At the GGA-PBEsol level, C1 Nb1 Ti1 [R-3m] shows a D(E) averaged from about 0.2 eV below to about 0.2 eV above EF of 0.650 states/eV per atom, a ħω_p (directional average) of 3.542 eV, a Drude plasma frequency for light polarized in the basal plane of 3.811 eV, a ħω_p,c of 2.933 eV, a bulk resistivity × MFP, directional mean of 13.95 10⁻¹⁶ Ω m² and an in-plane ρλ product of 12.31 10⁻¹⁶ Ω m².